Simulation summary

We ran r²SCAN+rVV10 on HoICl2 (C2/m) and found that its elastic shear modulus is 6 GPa and its Young modulus is 16 GPa.
When Li₂CrO₃ (C2/c, no. 15) is calculated with r²SCAN+U, the elastic shear modulus is 47 GPa and the Young modulus is 122 GPa.
We ran r2SCAN meta-GGA on Ho2Th (Immm) and found that its elastic shear modulus is 25 GPa and its Young modulus is 65 GPa.
We ran r2SCAN meta-GGA on HfCo₂Si₂ (I4/mmm, no. 139) and found that its elastic shear modulus is 123 GPa and its Young modulus is 309 GPa.
When Ba₁₀GdY₄Cu₁₅O₃₅ (Pmmm, no. 47) is calculated with r2SCAN meta-GGA, the elastic shear modulus is 65 GPa and the Young modulus is 167 GPa.
We ran r2SCAN meta-GGA on Sc₅Bi₄Se (R3̄m, no. 166) and found that its elastic shear modulus is 39 GPa and its Young modulus is 98 GPa.
When MgAl₂GeN₄ (I4̄2m, no. 121) is calculated with r2SCAN meta-GGA, the elastic shear modulus is 109 GPa and the Young modulus is 275 GPa.
We ran r2SCAN meta-GGA on zircon-type cerium(IV) orthosilicate and found that its elastic shear modulus is 62 GPa and its Young modulus is 165 GPa.
When Ba₃As₂O₆ (P1̄, no. 2) is calculated with r2SCAN meta-GGA, the elastic shear modulus is 23 GPa and the Young modulus is 60 GPa.
When Ti2SnO6 (P-31m) is calculated with r²SCAN+U+rVV10, the elastic shear modulus is 121 GPa and the Young modulus is 308 GPa.
When K₂BeS₂ (Ibam, no. 72) is calculated with r²SCAN+rVV10, the elastic shear modulus is 16 GPa and the Young modulus is 41 GPa.
When HfCoGa2 (I4mm) is calculated with r2SCAN meta-GGA, the elastic shear modulus is 82 GPa and the Young modulus is 209 GPa.